| Crystal | Case | Method | Remark | Solution energy (taking up wurtzite ZnO and giving off rutile TiO2) [eV per Zn] | Change on doping in the vacuum-level step (face near the dopants minus far face) [eV] |
|---|---|---|---|---|---|
| 6-cation-layer rutile (P42/mnm) TiO2(110) slab in vacuum | 2×1 cell, bare, 1 Zn_Ti + 1 V_O per 38 Å² cell, dopants in the second cation layer | r2SCAN+rVV10 | not checked against measurements | 1.949 | 0.48 |